First-principles data

We ran r2SCAN+rVV10//rev-vdW-DF2 on the reaction Ir(C2H4)2(Cp)* → Ir(cyclo[CCHCHCHCH])(C2H4)2* + H* on Ir(111) precovered with 5.6 NH per nm² (lateral cell area: 1.61 nm²) (remark: the same calculation in rev-vdW-DF2 missed its lab check on clean surfaces' barriers; counts from the reactant's rearranged layer; the search may have missed a lower arrangement of the layer) and found that its energy of the transition state relative to the gas-phase reactant is -0.61 eV.
We ran RPBE//rev-vdW-DF2 on the dissociation of adsorbed MoO2Cl2 into adsorbed MoO2Cl and Cl on CO-precovered Mo(321) (7.2 CO per nm²) (lateral cell area: 1.11 nm²) (remark: the barrier may be too high, as the path starts above the reactants' lowest state; the surface itself rearranges; the layer rearranges into a higher form than its reference, and a lower one may exist) and found that its energy of the transition state relative to the gas-phase reactant is -1.39 eV.
When the reaction N2H4* → 2 NH2* on Ru(0001) precovered with 2.9 tmm per nm² (1.02 nm² cell, tmm: trimethylenemethane) is calculated with optB88-vdW//rev-vdW-DF2 (remark: the same calculation in rev-vdW-DF2 missed its lab check on clean surfaces' barriers; any barrier to entering the layer is left out), the energy of the transition state relative to the gas-phase reactant is -0.26 eV.
When the reaction Ti(N(CH3)2)2Cl2* → Ti(N(CH3)2)Cl2* + N(CH3)2* on Si-terminated C54-TiSi2(111) precovered with 5.1 I per nm² (1.36 nm² cell) is calculated with r2SCAN+rVV10//rev-vdW-DF2 (remark: the same calculation in rev-vdW-DF2 missed its lab check on clean surfaces' barriers; the surface itself rearranges; any barrier to entering the layer is left out; only an estimate, as no saddle converged), the energy of the transition state relative to the gas-phase reactant is 0.19 eV.
We ran r2SCAN+rVV10//rev-vdW-DF2 on the reaction Cu(hfac)(cod)* → Cu(cyclo[CCH2CH2CHCHCH2CH2CH])(hfac)* + H* on Al-terminated θ-CuAl2(001) precovered with 13.7 H per nm² (1.83 nm² cell, cod: 1,5-cyclooctadiene, hfac: hexafluoroacetylacetonate) (remark: the same calculation in rev-vdW-DF2 missed its lab check on clean surfaces' barriers; the barrier may be too high, as the path starts above the reactants' lowest state; the surface itself rearranges; the layer rearranges into a higher form than its reference, and a lower one may exist; may include a further rebuilding of the surface; a lower path, on which other bonds change too, may exist; any barrier to entering the layer is left out) and found that its energy of the transition state relative to the gas-phase reactant is -0.34 eV.
We ran optB88-vdW//rev-vdW-DF2 on the elementary step RuF5* → RuF4* + F* on RuAl(100) (Al termination) with CH3CH(CH2)CH3 pre-adsorbed at 2.8 per nm² (lateral cell area: 1.07 nm²) (remark: the same calculation in rev-vdW-DF2 missed its lab check on clean surfaces' barriers; any barrier to entering the layer is left out) and found that its energy of the transition state relative to the gas-phase reactant is -8.22 eV.
When the splitting of adsorbed Rh(acac)(CO)2 into Rh(CH3C(O)CHC(CH2)O)(CO)2* and H* on Rh(111) with a preadsorbed CH3 density of 6.4 per nm² (1.57 nm² cell, acac: acetylacetonate) is calculated with RPBE//rev-vdW-DF2 (remark: the barrier may be too high, as the path starts above the reactants' lowest state; any barrier to entering the layer is left out), the energy of the transition state relative to the gas-phase reactant is 2.11 eV.
When dissociation of adsorbed SiHCl3 into SiCl3* and H* on the Co/Si-terminated (100) surface of CoSi at a Cp precoverage of 1.9 nm⁻² (lateral cell area: 1.56 nm²) is calculated with RPBE//rev-vdW-DF2 (remark: any barrier to entering the layer is left out), the energy of the transition state relative to the gas-phase reactant is 1.08 eV.